First-principles data

BaP$_{2}$O$_{6}$ (No. 14), absolute temperature 300 K | r2SCAN | lattice thermal conductivity (a) 1.1 W/(m K) | lattice thermal conductivity (b) 1.8 W/(m K) | lattice thermal conductivity (c) 1.2 W/(m K)
GdCu2ScO2Se2 (P4mm) | r2SCAN with spin–orbit coupling | orbital moments (spins along c, Gd) 0.017 μB | orbital moments (spins along a, Gd) 0.018 μB